| compound | space group | method | remark | result |
|---|---|---|---|---|
| Pt2CdB | No. 164 | PBEsol | - | lowest zone-centre optic mode frequency (negative when imaginary) 71.16 cm^-1 |
| SnPbSeTe | No. 186 | evGW0@r²SCAN | - | theoretical band gap 1.01 eV |
| Y2Ga2AlSb5 | No. 160 | LC-ωPBE | - | theoretical lowest direct bandgap 5.136 eV |
| TaNb2Sb3 | No. 44 | r2SCAN | - | volume per atom 21.2 Å3/atom |
| MgTiAuCu | No. 216 | TM | - | ΔEf -0.24 eV per atom |
| AlIn2N3 | No. 44 | GW (G0W0 from r²SCAN) | - | theoretical lowest direct bandgap 1.503 eV |
| FeGaPb | F-43m | PET-OMat-S (machine-learned potential) | not the ground state | volume per atom 20.7 Å3/atom |
| Pb3ZnS3Te | No. 6 | LDA | - | theoretical band gap 1.06 eV |